Simulation summary

Compound & Case & Theory & Total spin population on the Hf atoms [electrons] & Total spin population on the O atoms [electrons] & Total spin population on the Sn atoms [electrons] \\
\hline
monoclinic HfO$_{2}$ & tin-vacancy pair (SnHf–VO), charge -1, spin 1/2, on the O site with 3 Hf at a mean 2.08 Å, about C1 symmetry & r2SCAN on HSE06 geometries & 0.29 & 0.34 & 0.37 \\